First-principles data

formula, space group, functional, result
CrPbIO₆, P312, DFT-r2SCAN, O quadrupolar coupling constant CQ (absolute value) 8.18 MHz; O NQR frequency ν_NQR (highest line) 2.35 MHz
AuYGe, P6̄2m, DFT-r2SCAN, C_abs/V of a small sphere in water (400–700 nm) 10 μm²/μm³; C_abs/V of a small sphere in water (700–1350 nm) 3.5 μm²/μm³
hexagonal CsCdCl3, P63/mmc, r2SCAN+rVV10, mean atoms-in-molecules (AIM) charge on Cs 0.88 e; mean atoms-in-molecules (AIM) charge on Cd 1.22 e; mean atoms-in-molecules (AIM) charge on Cl -0.70 e
Sc6Zn5Sn, Cmmm, DFT-r2SCAN, elastic tensor component C44 71.0 GPa; elastic tensor component C55 75.7 GPa; elastic tensor component C66 17.6 GPa